(210)-oriented CsCl-type TaMo surface by DFT (r2SCAN) => specific surface energy 3.25 J/m2
SnTe2 (tin ditelluride) (P-3m1), (01-11) face by DFT (r2SCAN) => specific surface energy 0.20 J/m2
(100)-oriented Ba4Sb2Te surface (Cc) by r2SCAN+rVV10 (remark: may be polar) => specific surface energy 0.69 J/m2
Ru2ZrSi (Fm-3m), (100) surface by DFT (r2SCAN) => specific surface energy 2.45 J/m2
(121)-oriented CuAlBO4 surface (Pnma) by r2SCAN+U => specific surface energy 1.18 J/m2
(010)-oriented LiZn3GaO5 surface (Pna2_1) by DFT (r2SCAN) => specific surface energy 1.21 J/m2
(001)-oriented Ba2CaB2N4 surface (C2/m) by r2SCAN+rVV10 (remark: may be polar) => specific surface energy 1.15 J/m2
ZnUO4 (zinc uranate) (Cmmm), (010) face by DFT (r2SCAN) => specific surface energy 0.61 J/m2
(10-1)-oriented TaPt3 surface (P2_1/m) by DFT (r2SCAN) => specific surface energy 2.10 J/m2
(001)-oriented LiMgCuAl surface (Cm) by DFT (r2SCAN) => specific surface energy 0.75 J/m2
(001)-oriented LiCo2Ni6Ga9As2 surface (P2/m), treated as non-magnetic by DFT (PBEsol) => specific surface energy 1.31 J/m2
(101)-oriented LaTaC2 surface (Pnma) by DFT (r2SCAN) => specific surface energy 1.20 J/m2